Calculated properties

Q: What does DFT-HSE06 give for vanadium at an interstitial site in c-elemental silicon (charge 0, spin 5/2, about Td symmetry, nucleus: Si with 4 Si at 2.31 to 2.35 Å, 4.8 Å from the atom with the most spin, mean of 4 alike) (remark: the ground state is unsure; the isotropic part lacks core polarization)?
A: The principal ²⁹Si hyperfine value (smallest in size) is -2.78 MHz, the principal ²⁹Si hyperfine value (middle in size) is -2.80 MHz and the principal ²⁹Si hyperfine value (largest in size) is -2.80 MHz.